First-principles data

According to r2SCAN+rVV10, Sc3In3UTe8 [R-3m] has a plasma frequency of 1.51 eV, a rms Fermi velocity of 3.19 ×10⁵ m/s, a resistivity times mean free path of 91.1 ×10⁻¹⁶ Ω m², a lowest plasma frequency of 1.46 eV, a highest plasma frequency of 1.61 eV and a resistivity times mean free path along best axis of 80.4 ×10⁻¹⁶ Ω m².